DFT results

In2PAs in Pca21, (100) surface, 3.6 Å film by HSE06 → calculated min. direct gap 2.642 eV
AgMgCa4 in #123, Li(Ag), sublattice concentration 1/4 by PET-OMat-S (machine-learned potential) → ΔE_sub 0.69 eV
AgRbSiF6 in #149 by r2SCAN → calculated largest Eg near the Fermi energy 3.781 eV, calculated gap between the highest occupied and lowest unoccupied levels 3.781 eV
MnTiF6 in Fm-3m, Cl substituting for F, 1 in 24 by HSE06 → calculated largest Eg near the Fermi energy 3.554 eV, calculated gap between the highest occupied and lowest unoccupied levels 3.554 eV, total spin magnetic moment of the cell 20 Bohr magnetons, max. atomic spin moment ms 4.457 Bohr magnetons
GaMg2 in #189, Pb(Mg) (13-fold site), sublattice concentration 1/18 by TM (remark: doubtful: it includes the strain energy of another functional's geometry) → ΔE_sub 0.59 eV
PdLiH in #123, (110) surface plane, slab thickness = 15.6 Å by r2SCAN → film thickness measured between the outermost atomic centers 14.29 Å, smallest interatomic separation 1.838 Å
NaCl-type SnAs, H(i)^0, simulation box of 32 atoms by PBEsol → density of states within about 0.4 eV of the Fermi energy 0.346 states/eV per atom
Sn6CuAu2Ni3 in #162, (11-20) surface plane, slab thickness = 10.6 Å by r2SCAN → density of states within about 0.2 eV of the Fermi energy 0.560 states/eV per atom
Li2Ba2SbBi in #187, (11-20) surface plane, slab thickness = 9.8 Å by r2SCAN+D4 → ionization potential 3.25 eV
MoNiO4 in #63, (110) surface plane, slab thickness = 4.7 Å by HISS → conduction band minimum below the vacuum level 5.26 eV
Zr2MgN in #160, (11-20) surface plane, slab thickness = 6.5 Å by r2SCAN → WF 3.02 eV
YMoN3 in C2/c, Ta substituting for Mo, 1 in 8 by HSE06 → calculated largest Eg near the Fermi energy 1.762 eV, calculated gap between the highest occupied and lowest unoccupied levels 1.144 eV, total spin magnetic moment of the cell 1 Bohr magnetons, max. atomic spin moment ms 0.602 Bohr magnetons
BiIr2O6 in #162 by PBEsol (remark: not the ground state) → density of states within about 0.4 eV of the Fermi energy 0.627 states/eV per atom, spin polarization P close to the Fermi level -16.52 %, max. atomic spin moment ms 0.477 Bohr magnetons
As2Se3 in C2/m, Au substituting for As (6-fold site), 1 in 12 by r2SCAN+rVV10 → ΔE_sub 0.55 eV
TaYN2 in #62, Ti(Y), sublattice concentration 1/8 by PET-OMAD-S (machine-learned potential) → ΔE_sub 1.37 eV
MnCoP6 in C2/m, neutral P-on-Co antisite, 32-atom cell, from the pure elements by MACE-MPA-0 (machine-learned potential) → ΔEf 1.96 eV
Sb4Se3Te3, neutral Te vacancy (site 1 of 3) in a sheet, 20-atom cell by r2SCAN (remark: doubtful) → ionization potential 5.14 eV
Po3Bi2 in R-3m, sheet, 3 layers by HSE06+D3(BJ) → calculated E_gap 0.33 eV
NiNb4As in #124, (101) surface plane, slab thickness = 7.8 Å by r2SCAN → surface energy per unit area 2.12 J m⁻²
NbHf2TiO8 in #35, Nb(Hf)^0 (site 1 of 2), simulation box of 24 atoms by r2SCAN → density of states within about 0.4 eV of the Fermi energy 0.250 states/eV per atom, spin polarization P close to the Fermi level 44.00 %, total spin magnetic moment of the cell 1 Bohr magnetons, max. atomic spin moment ms 0.406 Bohr magnetons
AlCuGe in #216, (110) surface plane, slab thickness = 8.1 Å by r2SCAN → WF 4.50 eV
Cu3Al5Pt4Ta2Ti2 in #42 by EAM (force field) (remark: doubtful: it relaxed to a cell whose proportions differ from the given one's by over 8%) → highest phonon frequency at q = 0 for the cell used in the calculation 329.2 1/cm
LiTaO2 in P63/mmc, (11-20) surface, 5.8 Å film by LDA (remark: doubtful: it includes the strain energy of another functional's geometry) → surface energy per unit area 2.75 J m⁻²
Sn2In3Ni5 in #63, (110) surface plane, slab thickness = 7.9 Å by HISS → calculated E_gap 0.00 eV